shorted metal-ferroelectric-metal structure of Pca2_1 Hf₀.₅Zr₀.₅O₂(001) with Mo(110) as top and bottom electrodes, 8 cation planes thick, ordered alloy, bcc Mo strained to fit the film, abrupt single-domain model, polarization counted from cubic fluorite, with Ru in place of the metal of the electrode's first plane at its top interface, polarized away from the top interface, at the interface that the polarization points toward by r2SCAN+rVV10 (remark: not checked against measurements; the film reconstructed here) => areal density of Zr(film)–Mo(electrode) contacts 13.9 per nm², closest Zr(film)···Mo(electrode) contact 2.81 Å, mean interfacial bond length between film Zr and electrode Mo 3.19 Å